First-principles data

amorphous form of InGaZnO4, O atom (bonded to 1 Ga and 2 Zn at 1.83 to 2.02 Å), defect-free, melt-quenched sample 8 by r2SCAN with semicore states (remark: such values missed their lab check; a learned potential made the glass) → ¹⁷O quadrupolar coupling constant C_Q 5.24 MHz